CSi in P6₃mc, 6H polytype, pure shear stress on the (0001) plane in the [11̄00] direction by r2SCAN → true shear stress (at 1.4% shear strain) 2.46 GPa, true shear stress (at 3.5% shear strain) 6.11 GPa, true shear stress (at 7% shear strain) 12.0 GPa, true shear stress (at 10.5% shear strain) 17.5 GPa, true shear stress (at 14% shear strain) 22.4 GPa, true shear stress (at 17.5% shear strain) 26.4 GPa
CuAl2 in I4/mcm, C16 structure, in shear on (011) along [11-1], other stresses relaxed by RPBE → true shear stress (at 21% shear strain) 6.96 GPa, true shear stress (at 22.9% shear strain) 7.09 GPa, true shear stress (at 24.5% shear strain) 7.02 GPa, true shear stress (at 25.4% shear strain) 6.81 GPa, true shear stress (at 26.2% shear strain) 6.51 GPa, true shear stress (at 28% shear strain) 5.67 GPa
Si₂V in P6₂22, C40 phase, pure shear stress on the (0001) plane in the [1̄21̄0] direction by PBEsol → true shear stress (at 1.4% shear strain) 1.95 GPa, true shear stress (at 3.5% shear strain) 4.86 GPa, true shear stress (at 7% shear strain) 9.64 GPa, true shear stress (at 10.5% shear strain) 14.2 GPa, true shear stress (at 14% shear strain) 18.4 GPa, true shear stress (at 17.5% shear strain) 21.8 GPa